DFT results

Calculations on BaCoGa2 intermetallic (space group Cmcm) with r²SCAN yield an average QTAIM charge of Ba of 1.17 e, an average QTAIM charge of Co of -0.40 e and an average QTAIM charge of Ga of -0.39 e.

With r²SCAN+rVV10, we obtain for C13H12Br2N4OPb (space group P-1) an effective hole mass 17° away from the [101] direction of 2.4 mₑ and an effective hole mass 2° away from the [10−1] direction of 5.9 mₑ.

Calculations on K3UV2Se6 (space group C2/m) with r²SCAN+rVV10 yield an effective density of states at the valence band edge at 300 K of 3.2e+20 per cm³, a splitting between the top valence band and the next same-spin band of 0.04 eV and a magnitude of the VBM offset between spin channels of 1.09 eV.

With r²SCAN+rVV10, we obtain for Y8Sb3Te4S (space group R-3m) a total DOS at the Fermi energy calculated with SOC of 0.36 per eV per atom.

Calculations on Sc5Pd2Ga5 intermetallic (space group Immm) with r²SCAN yield an optical absorption per unit volume of a small spherical particle in water between 400 and 700 nm of 16 μm²/μm³ and an optical absorption per unit volume of a small spherical particle in water between 700 and 1350 nm of 5.4 μm²/μm³.

Calculations on RhAg2Zn3 intermetallic (space group Cmmm) with r²SCAN yield an average QTAIM charge of Rh of -0.59 e, an average QTAIM charge of Ag of -0.23 e and an average QTAIM charge of Zn of 0.35 e.

With r²SCAN, we obtain for barium palladium phosphide (BaPd2P2) (space group P4/mmm) an elastic stiffness C11 of 154 GPa, an elastic stiffness C12 of 25.4 GPa, an elastic stiffness C13 of 38.7 GPa, an elastic stiffness C33 of 93.0 GPa, an elastic stiffness C44 of 27.4 GPa and an elastic stiffness C66 of 22.5 GPa.

With r²SCAN, we obtain for Ca2Mg3 (space group P4/mmm) a bare intraband plasma frequency ħω_p of 5.08 eV, a smallest principal Drude plasma energy ħω_p of 4.94 eV, an energy of the lowest plasmon mode of 9.89 eV, a plasmonic FOM (−Re ε/Im ε) at 633 nm of 1.5, a fraction of incident sunlight absorbed by an opaque specimen of 23 % and a luminous transmittance T_lum for a 10 nm thin film of 42 %.

With HSE, we obtain for nickel palladium silicide (Ni2PdSi) (space group Cmcm) a calculated energy gap of 0.0 eV.

With r²SCAN, we obtain for FeCo2 intermetallic (space group P4/mmm) a G-modulus of 115 GPa, an elastic modulus (E) of 289 GPa, a Poisson coefficient of 0.26, a ρ of 8.54 g/cm3, a bulk modulus of elasticity of 200 GPa and an A^U of 0.62.

Calculations on RhPd3Sb2 (space group C2/m) with r²SCAN yield a product of resistivity and electron mean free path along the least favourable axis of 20.3 ×10⁻¹⁶ Ω m².

With HSE, we obtain for Nb3OBr7 (space group P3m1) a calculated minimum direct band gap of 1.55 eV and a calculated energy gap including spin-orbit interaction of 1.53 eV.